Calculated properties

| Formula | Symmetry | System | Method | Calculated band gap [eV] |
|---|---|---|---|---|
| Ir7Ni | Fm-3m, No. 225 | under uniaxial strain of -1.5% in the [110] direction | PBEsol+DMFT | 0.00 |